Computed values

rev-vdW-DF2//r2SCAN+rVV10 predicts that the reaction Zn (adatom) + Ga (top layer) → Zn (top layer) + Ga (adatom) (incorporation of an adatom) on bare GaP (110) surface (A_cell = 1.25 nm²) (remark: not checked against measurements) has an E_inc, negative when favourable of -0.23 eV.